{"formula": "freestanding anatase (I41/amd) TiO2 (110) slab with 12 cation layers", "case": "HF uptake: 1 per 25 Å² per face", "xc": "one-shot HSE06 on r2SCAN+rVV10 orbitals and geometries", "remark": "not checked against measurements; sensitive to the arrangement of H; the k-mesh can miss a band edge", "ionization energy averaged over both surfaces [eV]": 9.82}
{"formula": "aqueous-phase scission of the indium–phosphorus bond in In(OH)2(H2O)-PH2 (a molecular model for InP) by the OH⁻ ion", "case": "hydrolytic pathway, 1 M etchant, 3 added explicit waters", "xc": "ωB97M-V/SMD//B3LYP-D4", "remark": "this method missed its lab check; includes the metal's uptake of water; the metal may hold too few waters", "electronic energy of the first transition state relative to the separated reactants (In-P breaks) [kJ/mol]": -11.0, "electronic energy of the intermediate relative to the separated reactants (with the bond broken and no new group other than water on the metal) [kJ/mol]": -18.0}
{"formula": "formation of 2 NH2* from N2H4* on Ru(0001) at a precoverage of 5.9 CH3 nm⁻²", "case": "supercell area of 1.02 nm²", "xc": "rev-vdW-DF2", "remark": "not checked against measurements", "ΔE_rxn (species adsorbed separately) [eV]": -1.62}
{"formula": "the reaction CH3CH(CH3)OH* → CH3CH(CH3)O* + H* on Rh(111) precovered with 6.0 Cl per nm²", "case": "1.01 nm² cell", "xc": "harmonic transition-state theory on RPBE//rev-vdW-DF2", "remark": "may be too fast, as any rise to the separated fragments isn't counted; the reactant is unbound in this method, so this means little", "log10 of the rate constant of the forward reaction in s⁻¹ at 200 °C": 0.8, "log10 of the rate constant of the forward reaction in s⁻¹ at 300 °C": 2.9, "log10 of the rate constant of the forward reaction in s⁻¹ at 400 °C": 4.3}
{"formula": "zirconium diboride", "sg": "P6/mmm", "case": "lithium interstitial migration", "xc": "optB86b-vdW on r2SCAN geometries", "remark": "not checked against measurements", "in-plane migration barrier, (001) plane [eV]": 0.94, "E_m (3D) [eV]": 1.83}
{"formula": "bare VN(100)", "case": "recoil ejection of V from the surface, kick along the outward normal to the V atom, which has 5 V-N bonds to the surface and lies 0.33 Å below the highest atom, 0.67 nm² cell at 0 K, one trajectory after a recoil of 8.125 eV", "xc": "r2SCAN molecular dynamics", "net upward shift of the vanadium atom 110.62 fs into the trajectory [Å]": 3.54, "net upward shift of the vanadium atom 141.49 fs into the trajectory [Å]": 4.00}
{"formula": "solid Ni(C14H20Si2) (C14H20Si2 has SMILES C[Si](C)(c1ccc[cH-]1)[Si](C)(C)[c-]1cccc1)", "case": "crystal of discrete molecules packed in P21/c, 8 f.u. in the primitive cell", "xc": "r2SCAN+rVV10//rev-vdW-DF2", "remark": "the same calculation in rev-vdW-DF2 missed its lab check on differences between like compounds", "ΔE_sub (static, no vibrations) [kJ mol⁻¹]": 115.0, "Δ_subH at 298 K (approximated by static Δ_subE − 2RT) [kJ mol⁻¹]": 110.0}
{"formula": "amorphous In-Ga-Zn-O (In:Ga:Zn = 10:1:1)", "case": "O atom (bonded to 4 In; 3.70 Å from the defect) at interstitial H (charge -1; as a hydroxyl; nearest metals In at 2.7 Å, In at 2.8 Å, Zn at 2.9 Å, In at 3.2 Å and In at 3.3 Å)", "xc": "LAK on r2SCAN geometries", "remark": "such values missed their lab check; a learned potential made the glass; it may ionize in a larger cell; metals trap two of the electrons, and in HSE06 such forms are almost never as stable as charge +1", "oxygen-17 quadrupolar coupling C_Q [MHz]": 2.02}
{"formula": "gas-phase reaction MoH2Cp2 + SiH(NH2)3 → MoH3Cp + Si(NH2)3(cyclo[CHCHCHCHCH])", "case": "second reactant: a molecular model of a hydride on nitride; surface modeled: silicon nitride", "xc": "transition-state theory with Eckart tunneling on ωB97M-V//ωB97X-D3(BJ)", "remark": "not checked against measurements; another of the model's groups binds in the highest saddle, which may lie too low; needs a change of spin, so may be far slower", "log10(k_∞/k_coll) at 100 °C on the singlet surface": -38.1, "log10(k_∞/k_coll) at 200 °C on the singlet surface": -30.2, "log10(k_∞/k_coll) at 300 °C on the singlet surface": -26.0, "log10(k_∞/k_coll) at 400 °C on the singlet surface": -23.1}
{"formula": "hydroxylated monoclinic HfO2(-111) surface (2.3 terminal OH/nm², 2.3 bridging OH/nm²)", "case": "surface Hf atom (bonded to 5 O, and to Cl of the adsorbate; 1.6 Å below the adsorbate-free surface's top heavy atom) beside intact adsorbed WCl6, adsorption density 0.76 nm⁻²", "xc": "r2SCAN ΔSCF on r2SCAN+rVV10 geometries", "remark": "its lab check passed, but had no case like this; its calibration, in a metal, may not carry over; at best metastable, as a reacted form is lower; a bond of the surface opens; less sure for a transition metal in a compound", "Hf 4f7/2 core-level binding energy (CLBE, from the surface's pre-adsorption vacuum level, aligned to one measured peak) [eV]": 21.50}
{"formula": "InGaZnO4 (amorphous, low density, 5.53 g/cm³)", "case": "O atom (neighbours Ga at 1.85 Å (which has 5 O), In at 2.10 Å (4 O), In at 2.11 Å (5 O); 2.75 Å from the defect) at an O vacancy holding one H (charge 0; as H on metal; the missing O was bonded to 2 In and 1 Ga; nearest metals In at 1.7 Å, In at 2.1 Å, Ga at 2.9 Å, Zn at 3.0 Å and Ga at 3.1 Å)", "xc": "LAK on r2SCAN geometries", "remark": "not checked against measurements; a learned potential made the glass; it may ionize in a larger cell; this form is never the stable one in HSE06", "Fermi contact coupling A_iso of ¹⁷O [MHz]": -50.6, "smallest-magnitude principal component of the oxygen-17 hyperfine interaction [MHz]": -40.1, "intermediate-magnitude principal value of the ¹⁷O hyperfine tensor [MHz]": -40.4, "¹⁷O hyperfine principal value (largest in magnitude) [MHz]": -71.3}
{"formula": "Ti-decorated Σ9 (114)[1-10] symmetric tilt grain boundary in bcc W", "case": "substitutional at W site, 1.17 solute atoms/nm²", "xc": "LAK + Landauer transport", "remark": "the same calculation in r2SCAN missed its lab check on pure metals' clean boundaries; may not be converged", "added area-specific resistance vs. the undoped boundary [fΩ m²]": 0.010, "areal resistance [fΩ m²]": 1.56, "mean electron reflectance [%]": 54.4, "ballistic Landauer conductance per unit area [×10¹⁵ S/m²]": 0.3495}
{"formula": "2H-aluminum nitride", "case": "complex formed by a nitrogen interstitial and silicon substituting for aluminum, charge +1, spin 1/2, about Cs symmetry, nucleus: Al with 4 N at 1.86 to 1.88 Å, 2.9 Å from the atom with the most spin", "xc": "HSE06 hybrid DFT", "remark": "the isotropic part lacks core polarization", "a_iso(²⁷Al) [MHz]": -13.0, "axial part b of the aluminum-27 hyperfine interaction (A∥ = A_iso + 2b) [MHz]": 0.51}
{"formula": "polar orthorhombic (Pca21) ZrO2 with Sr on 3.12% of the cation sites and Ta on 6.25% of the cation sites", "case": "stress-free, one quasi-random Zr29Ta2SrO64 cell", "xc": "r2SCAN+rVV10", "average polar anion displacement relative to the fluorite structure [Å]": 0.289}
{"formula": "monoclinic ZrO2", "sg": "P21/c", "case": "Ti on Zr's site next to a vacancy of O, charge 0, spin 1, on the O site with 3 Zr at a mean 2.09 Å, about C1 symmetry, nucleus: Zr with 6 O at 2.03 to 2.26 Å, 3.39 Å from the atom with the most spin", "xc": "HSE06 hybrid DFT", "remark": "not checked against measurements", "C_Q(⁹¹Zr) [MHz]": -47.1, "asymmetry parameter η": 0.62}
{"formula": "adsorbed N atom on Mo(110) in the presence of preadsorbed ethylcyclopentadienyl (2.3 nm⁻²)", "case": "supercell area of 1.75 nm²", "xc": "r2SCAN+rVV10//rev-vdW-DF2", "remark": "the same calculation in rev-vdW-DF2 missed its lab check on clean surfaces", "formation energy referenced to gas-phase NH3 and H2 [eV]": -0.94}